Calculated properties

| Formula | Symmetry | System | Functional | Result |
|---|---|---|---|---|
| Cd3InGaO6 | R3m | N substituting for O (site 5 of 6), 4.17% N | DFT (LDA) | theoretical gap between the highest occupied and lowest unoccupied levels 0.000 eV |
| Pd₂Ni₃GeSi₃ (010) | No. 38 | t_film = 10.7 Å | DFT-HSE06 | theoretical E_gap 0.00 eV |